HgSn3SbAs (P21/m), (010) surface, 4.1 Å film by r²SCAN (remark: doubtful) => WF 4.5 eV
orthorhombic BaZnSe₂ (Pnma), (0 0 1) surface, d_slab = 7.6 Å by r²SCAN => ionization potential (IP) 4.9 eV
Pt8Pd (I4/mmm), (110) surface, 11.7 Å film by EAM (force field) => specific surface energy 2.3 J m-2
orthorhombic NbPtGe (Pnma), (0 1 0) surface, d_slab = 7.9 Å by r²SCAN => WF 4.5 eV